Calculations on SnNa4O3 [No. 9] with GGA-PBE yield a ΔEf of -1.34 eV per atom.
With r²SCAN, we obtain for CsVSe2 [P-1] a ΔEf of -1.21 eV per atom.
Calculations on CuF3 [R-3c] (compare: mixture) with RPBE yield a DFT-RPBE band gap energy Eg of 0.79 eV.
Calculations on ScLiSe2 [No. 166] with r²SCAN yield a ΔEf of -1.83 eV per atom.
With r²SCAN+U, we obtain for Co4F11 [No. 1] a theoretical band gap of 0.62 eV.
Calculations on MnMgBi2O6 [No. 146] with r²SCAN+U yield an atomic volume of 12.0 Å3/atom.
Calculations on Mn2VO5 [C2/c] with PBE+U yield a density ρ of 3.87 g/cm3.
Calculations on RbRuIO6 [Imma] with r²SCAN yield an atomic volume of 14.4 Å3/atom.
With r²SCAN+rVV10, we obtain for TmTlTe2 [No. 166] a shear elastic modulus of 23 GPa and a Young modulus of 57 GPa.
With r²SCAN+U+rVV10, we obtain for NbCoI6 [No. 146] a ΔEf of -0.44 eV per atom.
Calculations on ZrSrF6 [No. 11] with r²SCAN yield an atomic volume of 13.1 Å3/atom.
With r²SCAN, we obtain for LiRuGa2 [Fm-3m] (element: Li) an avg. E_bind of Li in the lattice of 0.99 eV per atom, an average voltage for complete lithium deintercalation of 0.99 V, a relative volume increase over the lattice with all lithium extracted of 8.7 %, a ΔE vs. competing phases (all Li extracted) of 296 meV per atom and an energy above the convex hull with all lithium removed of 296 meV per atom.
With r²SCAN+U, we obtain for TiCsO2 [No. 122] a total magnetic moment per atom of 0.00 μB per atom.
Calculations on NaU2O2Br6 [Immm] with r²SCAN+rVV10 yield a ΔEf of -2.11 eV per atom.
Calculations on CuTlCs2F6 [No. 225] with r²SCAN+rVV10 yield a max. atomic moment of 1.09 Bohr magnetons, a volume magnetization μ0M of 0.00 T and an energy of the lowest non-ferromagnetic order relative to the ferromagnetic state of -73 meV per magnetic atom.
Calculations on Li3Nb2S4Cl [R-3m] with r²SCAN yield a ΔEf of -1.61 eV per atom.